Simulation summary

formula & symmetry & system & theory & remark & result \\
\hline
near-interface Si DB (three Si back bonds) with extra O in Al$_2$O$_3$/Si(001) & - & at a depth of 0.9 Å in Si, measured from interface 1 between its upper (001) face and Al$_2$O$_3$ & hybrid DFT (HSE06) & one site in one model; the site was built around H, so may be tight; a lower structure may be missing; the passivant also bonds to other atoms; not checked against measurements & ΔE$_{rxn}$ for passivation (ref. molecular O$_2$, E$_F$ at Si midgap, neg. = exothermic) -3.65 eV; passivation reaction energy (negative if exothermic) from H$_2$O, releasing H$_2$, Fermi level at mid-gap of Si -1.03 eV \\
HfOF$_2$ in amorphous form & - & reaction Hf* + 4 F* + 3 H2(g) → Hf vacancy + HfH3F(g) + 3 HF(g) at a top Hf atom (originally bonded to 6 F), lateral cell area of 1.39 nm² & rev-vdW-DF2//r²SCAN+rVV10 & r2SCAN+rVV10 missed its lab check on which materials etch; one site of one small amorphous model & net reaction energy per atom removed 9.08 eV \\
WSSe (Se-W-S upward) sliding atop WSSe (S-W-Se upward) from AbA BcB to AbA CaC stacking & - & layers pressed together at 4 GPa, registry given from bottom to top, anions as capital letters & r²SCAN+rVV10 & not checked against measurements & shear domain wall energy γ$_{DW}$ from the Frenkel-Kontorova model 1.437 eV/nm; tensile domain wall energy (Frenkel-Kontorova model) 2.282 eV/nm; domain wall (DW) width (tensile type, Frenkel-Kontorova estimate) 4.61 nm \\
gas-phase reaction CHCCHCCO → CHCCHC + CO & - & - & a collision-limit estimate on r²SCAN-D4//PBE0-D3(BJ) with Lindemann falloff & not checked against measurements; a species has a lower, rearranged form; the products need a change of spin & log₁₀ k$_{ub}$ (s⁻¹), upper bound at T = 300 °C and p(N$_2$) = 100 Pa -18.8 \\
N_O centre near the interface of Al$_2$O$_3$-capped GaN(0001) & - & GaN(000$\bar{1}$)/a-Al$_2$O$_3$, N face, interface 2, 4.6 Å into a-Al$_2$O$_3$, site coordinated by 3 Al & TASK & one site in one model; shallow levels aren't counted & equilibrium charge state with E$_F$ = E$_{VBM}$ of GaN 1 e; thermodynamically stable charge state at E$_F$ = E$_{CBM}$ in GaN -1 e \\
interstitial H near the interface of ZrO2/SiO2 on Si(001) & - & 2.4 Å into the amorphous ZrO2 from interface 2, the first interface of SiO2 with ZrO2, bonded to 1 O at charge +1, bonded to 2 Zr at charge -1 & DFT (r2SCAN) & one site in one model; the H stays a proton, with its electrons on the stack's own atoms; not converged with the cell's size; the same calculation in HSE06 missed its lab check & effective correlation energy U for defect charge q = 0 -1.20 eV \\
rutile germanium(IV) oxide & - & substitutional iron impurity at the germanium site, charge -1, spin 5/2, about D2h symmetry, nucleus: Ge with 6 O at 1.83 to 1.92 Å, 3.44 Å from the atom with the most spin, mean of 4 alike & r²SCAN on HSE06 geometries & - & C$_Q$(⁷³Ge) 25.6 MHz; Voronoi atomic spin population ρ 0.003 electrons \\
pristine GaAs(110) & - & C atom (bonded to 3 H and Ga; C-Ga 1.96 Å) of intact adsorbed GaMe3, surface coverage 0.74 nm⁻² & r²SCAN ΔSCF on r²SCAN+rVV10 geometries & not checked against measurements; at best metastable, as a reacted form is lower & shift in carbon 1s binding energy from that of carbon bonded to 3 H and Ga in trimethylgallium vapour -1.41 eV; initial-state contribution to the C 1s core-level shift relative to C bonded to 3 H and Ga in gaseous GaMe3 0.07 eV; ΔE$_{FS}$ for C 1s relative to C bonded to 3 H and Ga in gaseous GaMe3 -1.48 eV \\
beta-gallium sesquioxide & C2/m & substitutional beryllium impurity at the gallium site, charge 0, spin 1/2, on the Ga site with 4 O at a mean 1.84 Å, about Cs symmetry, nucleus: Be with 3 O at 1.60 to 1.65 Å, part of the defect, 1.98 Å from the atom with the most spin & r²SCAN on HSE06 geometries & - & isotropic hyperfine coupling constant for ⁹Be 2.49 MHz; axial component b of the beryllium-9 hyperfine tensor (A∥ = A$_{iso}$ + 2b) -0.88 MHz; ⁹Be quadrupole coupling constant 1.22 MHz; Voronoi atomic spin population ρ -0.008 electrons \\
[Cd(C$_2$O$_4$)$_2$(H$_2$O)$_2$]²⁻ dissolved in water & - & octahedral, singlet, ligand bound by 4 carboxyl O; ligand, in any protonation state: oxalate & B3LYP-D4/C-PCM with 12 explicit outer waters & - & average Cd–O(carboxyl) bond length 2.321 angstrom; d$_{avg}$(Cd–OH₂) 2.336 angstrom; n$_{HB}$ donated to outer-shell waters 4; number of solute–outer water hydrogen bonds with the solute as acceptor 9 \\
clean AlN(10$\bar{1}$0) slab & - & band of the antisymmetric C-H stretch of CH3 bonded to N (the highest in wavenumber of 3 such; one mode per cell) at the reacting site after the step Hf(NMe2)4 → Hf(NMe2)3* + NMe2*, lateral cell size 0.9 nm² & rev-vdW-DF2 & the product may have lower forms & average length of the bonds undergoing the stretching vibration 1.100 angstrom \\
amorphous In-Ga-Zn-O (In:Ga:Zn = 1:4:1) & - & O atom (bonded to 2 In, 1 Ga and 1 Zn at 2.00 to 2.32 Å), sample 7, generated by quenching, no defect introduced & HSE06 on r²SCAN geometries & such values missed their lab check; a learned potential made the glass; the sign means little, as η is near 1 & oxygen-17 quadrupolar coupling C_Q -3.04 MHz \\
monoclinic hafnium(IV) oxide & - & lithium at an interstitial site neighboring a substitutional magnesium impurity at the hafnium site, lowest-energy configuration for each charge state & DFT (r2SCAN) & not checked against measurements & P$_{min}$ (q = -1, E$_F$ at VBM), lowest principal value of the elastic dipole tensor P$_{ij}$ (P > 0 for expansion) -3.4 eV; intermediate principal value of the elastic dipole tensor (positive = expansive) for charge state -1, Fermi level at the VBM 1.1 eV; elastic dipole tensor, max. principal value (q = -1, E$_F$ at VBM, > 0 for expansion) 7.2 eV \\
the gas-phase abstraction SiH3N(CH3)2 + F → SiH2N(CH3)2 + HF & - & - & ωB97X-D3(BJ) & - & Si–H bond distance (reacting bond, first reactant) 1.49 angstrom; first-reactant Mayer bond order for the Si–H bond that undergoes reaction 0.95; Hirshfeld charge of Si in the first reactant 0.34 e \\
bare Cu(110) & - & ordered monolayer of the carboxylic acid C19H38O2 (R-COOH → RCOO* + ½ H2, R = octadecyl), 4.46 molecules per nm², 2 per cell & rev-vdW-DF2 & this kind of calculation missed its lab check & monolayer thickness d between the uppermost atoms of the uncoated substrate and of the molecules, neglecting H 20.7 angstrom \\
a Ga vacancy near the interface of pseudomorphic Al0.5Ga0.5N on GaN(0001) & - & 1.6 Å into the Al0.5Ga0.5N from interface 1, the Ga face, (0001), of GaN against Al0.5Ga0.5N, at a site bonded to 4 N & hybrid DFT (HSE06) & one site in one model; a broken-symmetry spin state & total spin magnetic moment (q = +1) 0.00 μ_B; minimum nitrogen–nitrogen separation across the vacancy in the +1 charge state 3.54 angstrom; maximum Hirshfeld spin moment on a single atom (N), charge state +1 -0.75 μ_B \\
H migration at Ru(0001) (toward the bulk) & - & θ_H = 10.5 nm⁻² (6 atoms/cell), least-bound atom, IS: lowest subsurface minimum at depth ≤ 2.15 Å, FS: lowest minimum at depth 2.15–4.3 Å, rest of the adlayer still adsorbed & r²SCAN+rVV10 on rescaled rev-vdW-DF2 geometries & not checked against measurements; not the effective barrier, as the route passes a lower minimum that would trap the atom & saddle-point energy relative to the initial site, ZPE not included 0.72 eV \\
amorphous In-Ga-Zn-O (In:Ga:Zn = 2:1:2) & - & O atom (neighbours Ga at 1.89 Å (which has 4 O), Ga at 1.90 Å (5 O), In at 2.33 Å (6 O), In at 2.48 Å (6 O)), melt-quench model no. 7, without defects, 1 eV smearing, energy calibration from the experimental ZnO peak position & LAK with a full core hole on r²SCAN geometries & such values missed their lab check; a learned potential made the glass & O K-edge absorption threshold (taken at a cross-section of 0.25 Mb) 532.54 eV; spectral centroid E$_c$ of the oxygen K-edge absorption in the range 528 to 548 eV 538.31 eV; oxygen K-edge absorption peak energy (1st of 3 peaks) 534.4 eV; energy position of oxygen K-edge XANES peak 2 of 3 537.8 eV; O K-edge absorption peak energy (3rd of 3 peaks) 541.0 eV \\
Ti(cyclo[CCHCHCHCH])(CH3)2Cp adsorbed on Si/Ti-terminated C54-TiSi2(131) (axes a < b < c) & - & - & r²SCAN+rVV10//rev-vdW-DF2 & the same calculation in rev-vdW-DF2 missed its lab check; an adsorbate's ring lies on the surface, and has nearly left its metal & E$_f$ [reference phases: Ti(s), CH$_4$(g), H$_2$(g)] 11.06 eV \\
silyl-transfer reaction NbCl$_5$ + Si$_2$Cl$_6$ → Nb(SiCl$_3$)Cl$_4$ + SiCl$_4$ in the gas phase & - & - & ωB97M-V//ωB97X-D3(BJ) & not checked against measurements & 298 K activation enthalpy for the singlet channel measured from the separated-reactant asymptote 164.4 kJ/mol \\
polar Pca2₁ phase of HfO$_2$ with 3.12 cat.% Mg and 3.12 cat.% Mo & - & unstressed, a single quasi-random Hf$_{30}$MgMoO$_{64}$ supercell, uniform P reversal in which polar and spacer layers trade places & DFT (PBEsol) & not checked against measurements; another path to the same state is lower & energy barrier for polarization reversal 70.0 meV per formula unit \\
IrF$_6$ on Al/Ir-terminated IrAl(110) with 3.9 preadsorbed Al atoms/nm² & - & simulation cell of 1.02 nm² in the surface plane & rev-vdW-DF2 & an adsorbed state may be short-lived; it may split as it lands & net Bader charge of the adsorbate -2.78 e; change in surface work function after adsorption 1.77 eV; maximum harmonic vibrational wavenumber of the adsorbate 619 1/cm \\
aniline adsorbed on GaN(0001), with three F for every four top Ga atoms & - & intact molecule, surface coverage 0.95 nm^-2 & ωB97M-V//r²SCAN+rVV10 & not checked against measurements; the slab has an unscreened polarization field; a bond of the surface opens & adsorption energy E$_{ads}$ (negative = exothermic) -3.20 eV \\
Si0.5Ge0.5(100)-(2×1), with one H on each dimer atom, then modified (added O: 0.8 per nm²) & - & recoil ejection of SiH from the surface, kick along the outward normal to the group SiH as a whole, which has 1 Si-Si, 1 Si-Ge and 1 Si-O bonds to the surface and whose Si lies 1.38 Å below the highest atom, 1.22 nm² cell at 0 K, one trajectory after a recoil of 11.85 eV & r²SCAN molecular dynamics & - & Δz(SiH, t = 74.5 fs) 3.52 angstrom \\
one tantalum atom on an unsupported 1T-SnS$_2$ monolayer with two sulfur vacancies, one on each side, at the closest possible distance & - & - & HSE06+rVV10 on r²SCAN+rVV10 geometries & not checked against measurements; a lower state that displaces an atom of the sheet isn't counted & E$_b$ for penetration through the sheet, from the most stable site 1.33 eV \\
InAlP2 & P-4m2 & Rh on Al's site & hybrid DFT (HSE06) & less sure for a partly filled d or f shell & trap level E$_t$ − E$_v$ (−/2−) 1.90 eV; trap depth E$_c$ − E$_t$ (−/2−) 0.37 eV \\
C at the Σ5 (001) twist grain boundary in fcc Ir & - & Γ = 1/0.74 atoms/nm² & RPBE & only its sign in r2SCAN was checked against measurements & Rice-Wang change in work of separation per solute atom, solute left in its as-cleaved position (negative if embrittling) -0.68 eV \\
insertion reaction SiF$_4$ + SiHCl → SiHClFSiF$_3$ in the gas phase & - & - & CCSD(T)//ωB97X-D3(BJ) & the same calculation in ωB97M-V missed its lab check on activation energies & 298 K activation enthalpy for the singlet channel measured from the separated-reactant asymptote 50.5 kJ/mol \\
gaseous RuF(OH) & - & name: fluoro(hydroxo)ruthenium & binary-encounter-Bethe (BEB) theory on G0W0 levels//ωB97X-D3(BJ) & not checked against measurements & k$_{ion}$ (Maxwellian electrons, k$_{BT}$ = 2 eV) 2e-16 m³/s; k$_{ion}$ (Maxwellian electrons, k$_{BT}$ = 3 eV) 1.7e-15 m³/s; k$_{ion}$ (Maxwellian electrons, k$_{BT}$ = 5 eV) 1.1e-14 m³/s; k$_{ion}$ (Maxwellian electrons, k$_{BT}$ = 10 eV) 5.9e-14 m³/s \\
gas-phase abstraction Cu(dmap)2 + OH → Cu(CH$_3$N(CH$_3$)CH$_2$C(CH$_3$)O)(dmap) + H$_2$O & - & dmap: 1-dimethylamino-2-propoxide & PBE0-D3(BJ)//ωB97X-D3(BJ) & the same calculation in ωB97M-V missed its lab check on activation energies; spin-contaminated & 298 K activation enthalpy for the singlet channel measured from the separated-reactant asymptote -52.8 kJ/mol \\
tetragonal SrTiO3 & I4/mcm & Al on Ti's site next to F on O's site, charge +1, spin 1/2, on the O site with 4 Sr and 2 Ti at a mean 2.49 Å, about C1 symmetry, nucleus: Al with 5 O at 1.87 to 1.88 Å and 1 F at 2.00 Å, part of the defect, 1.87 Å from the atom with the most spin & hybrid DFT (HSE06) & some of the distortion may be the host's own; the isotropic part lacks core polarization & ²⁷Al Fermi contact coupling A$_{iso}$ -27.6 MHz; ²⁷Al anisotropic hyperfine constant b (A∥ = a + 2b) -0.56 MHz \\
OH⁻-induced Si–Si cleavage of Si(OH)$_3$-Si(SiH$_3$)$_3$ in water (cluster model for Si) & - & associative pathway, 3 additional explicit waters, etchant concentration 1 mol/L & ωB97M-V/C-PCM//B3LYP-D4 & this method missed its lab check; the change with temperature is unreliable & per-bond log10 TST rate (rate in s⁻¹) for 1 M etchant at T = 80 °C 5.4 \\